Q: What does r²SCAN+rVV10 on r²SCAN geometries give for an extra Fe atom in hydrogenated amorphous silicon carbonitride (SiCN:H) with 39% H (charge +1, Fermi level at mid-gap, mean over cells' lowest sites) (remark: not checked against measurements; the glass is a bond-switching model; the glass settled further in some cells)?
A: The solution energy referenced to bulk Fe is 2.74 eV and the insertion energy relative to an isolated Fe atom is -2.15 eV.

Q: What does PBEsol on r²SCAN geometries give for amorphous Cu50Zr50 with one added Ga atom (relaxed from the largest voids, site-averaged) (remark: not checked against measurements; a learned potential made the glass)?
A: The solution energy referenced to bulk Ga is -0.56 eV.

Task: estimate the DD-PBE0 on r²SCAN geometries result for an interstitial metal atom, Pd, in a-SiN:H with hydrogen concentration of 20 at.% (defect charge -1, EF at mid-gap, mean over cells (lowest-energy site in each)) (remark: not checked against measurements; the glass is a bond-switching model; the guest binds to a flaw of the glass in some cells).
Answer: insertion energy relative to an isolated Pd atom -0.96 eV

Task: estimate the PBEsol on r²SCAN geometries result for Cd_Mo in MoSi2 (space group I4/mmm, no. 139) (element-rich limits at μi = μi(pure element) or where a vacancy formation energy reaches zero, other compounds neglected) (remark: not checked against measurements; may not be converged with the cell's size).
Answer: heat of solution of bulk cadmium at the Mo-rich limit 4.82 eV and heat of solution of bulk cadmium at the Si-rich limit 3.02 eV

Q: What does RPBE on r²SCAN geometries give for Si on B's site in NbB2 (space group P6/mmm) (remark: not checked against measurements)?
A: The Si impurity formation energy, referenced to bulk Si and bulk B is 3.08 eV.

Q: What does optB86b-vdW on r²SCAN geometries give for Zn_Nb in Nb (space group Im-3m, no. 229) (remark: not checked against measurements)?
A: The solution energy of Zn relative to bulk Zn is 0.02 eV.

Q: What does PBEsol on r²SCAN geometries give for Hf on Si's site in TaSi2 (space group P6222) (remark: not checked against measurements)?
A: The Hf impurity formation energy, referenced to bulk Hf and bulk Si is 1.95 eV.

Task: estimate the PBEsol on r²SCAN geometries result for Ir on Ti's site in TiSi2 (space group Cmcm) (rich limits set by the pure elements or spontaneous vacancies, ignoring other compounds) (remark: not checked against measurements).
Answer: heat of solution of bulk iridium at the Ti-rich limit 2.54 eV and heat of solution of bulk iridium at the Si-rich limit 0.52 eV

Task: estimate the r²SCAN result for Sc on Hf's site in HfC (space group Fm-3m) (rich limits set by the pure elements or spontaneous vacancies, ignoring other compounds) (remark: not checked against measurements).
Answer: heat of solution of bulk scandium at the Hf-rich limit 0.21 eV and heat of solution of bulk scandium at the C-rich limit -1.24 eV

Task: estimate the RPBE on r²SCAN geometries result for interstitial Os in W2C (space group P-31m) (remark: not checked against measurements).
Answer: solution energy of Os relative to bulk Os 6.01 eV

Q: What does RPBE on r²SCAN geometries give for Mg on Pt's site in PtAl2 (space group Fm-3m) (remark: not checked against measurements)?
A: The Mg impurity formation energy, referenced to bulk Mg and bulk Pt is 3.84 eV.

Q: What does r²SCAN+rVV10 give for one He atom in a-La2O3 (lowest-energy site in one cell, centered 2.68 Å from the nearest atom of the pristine glass, shortest contact He–O 2.75 Å) (remark: not checked against measurements; a learned potential made the glass)?
A: The gas insertion energy E_ins (w.r.t. the free gas, negative for binding) is 0.12 eV and the ZPE term in the dissolution energy is 0.04 eV.

Task: estimate the PBEsol on r²SCAN geometries result for an extra Ir atom in amorphous Zr2Al2O7 (charge +3, Fermi level at mid-gap, mean over cells' lowest sites) (remark: not checked against measurements; a learned potential made the glass).
Answer: solution energy referenced to bulk Ir 4.02 eV and insertion energy relative to an isolated Ir atom -4.35 eV

Task: estimate the rev-vdW-DF2 on r²SCAN+rVV10 geometries result for one N2 molecule in a-Ga2O3 (lowest-energy site in one cell, centered 2.56 Å from the nearest atom of the pristine glass, shortest contact N–O 2.57 Å) (remark: not checked against measurements; a learned potential made the glass).
Answer: gas insertion energy E_ins (w.r.t. the free gas, negative for binding) 0.35 eV

Task: estimate the RPBE on r²SCAN geometries result for Ca_Ti in TiN (space group Fm-3m, no. 225) (element-rich limits at μi = μi(pure element) or where a vacancy formation energy reaches zero, other compounds neglected) (remark: not checked against measurements).
Answer: heat of solution of bulk calcium at the Ti-rich limit 1.26 eV and heat of solution of bulk calcium at the N-rich limit -0.51 eV

Q: What does optB86b-vdW on r²SCAN geometries give for Ge on Ru's site in RuTi (space group Pm-3m) (rich limits set by the pure elements or spontaneous vacancies, ignoring other compounds) (remark: not checked against measurements)?
A: The heat of solution of bulk germanium at the Ru-rich limit is 1.11 eV and the heat of solution of bulk germanium at the Ti-rich limit is -0.42 eV.